Calculated properties

With PET-OMAD-S+D3(BJ) (machine-learned potential), we obtain for ordered Al0.5In0.5P0.5As0.5 (space group I212121) an energy of mixing ΔE_mix (reference states: In2PAs and Al2PAs, both in space group P-4m2) of -1.831 meV per atom.